DFT results

[BLYP] TaAu2Cu (P4/mmm), (110) surface plane, 4.1 Å thin film: work function = 4.00 eV
[MS-PBEl] FePd2Ni6 (C2/m), (100) surface, 10.2 Å film: work function = 4.36 eV
[DFT-PBEsol] MgYTl, (10-10)-cut slab, ca. 13 Å thick, outermost thallium exchanged for gold: work function = 3.12 eV
[BEEF-vdW] LaRhGe (I41md), (110) surface, 7.6 Å film: work function = 3.68 eV
[WC] HfNb2Si2 (P4/mbm), (101) surface plane, 10.8 Å thin film: work function = 3.52 eV
[DFT-r2SCAN] Y5CuTe4 (I4/m), (110) surface plane, 13.4 Å thin film: work function = 3.41 eV
[DFT-PBEsol] TiPdNiAu (I-4m2), (100) surface plane, 11.5 Å thin film: work function = 4.56 eV
[HISS] RuCoCu, (10-10)-cut slab, thickness ≈ 9 Å (remark: doubtful): work function = 4.33 eV
[DFT-HSE06] Hf5CuZn4 (P4/mmm), (101) surface, 9.5 Å film: work function = 4.01 eV
[DFT (LDA)] Bi2Sb4S4Te5, Sn substituting for Bi (next to 2 S and 4 Te) in a sheet, 1 in 4: work function = 5.23 eV
[DFT-PBEsol] VPd2NiGe2 (P21/m), (001) surface plane, 21.6 Å thin film: work function = 4.42 eV
[BLYP] Ca2Pd2Bi (C2/c), (010) surface plane, 11.3 Å thin film: work function = 3.27 eV